DFT results

compound	system	method	remark	result
GaP	Te–Zn complex (Te_{P}–Zn_{Ga}), charge 0, atom: Te with 3 Ga at 2.61 Å and 1 Zn at 2.65 Å, part of the defect	PBEsol ΔSCF on r2SCAN geometries	such values missed their lab check, which had only other elements; one k-point can split like atoms by about 0.3 eV	ΔEB(Te 3d) relative to Te_P (q = +1) -0.48 eV
CdTe	Ge-for-Cd substitution, charge 0, atom: Te with 3 Cd at 2.84 Å and 1 Ge at 2.89 Å, 2.9 Å from the defect	HSE06 ΔSCF on r2SCAN geometries	such values missed their lab check, which had only other elements	Te 3d core-level binding energy shift from the defect-free crystal -0.13 eV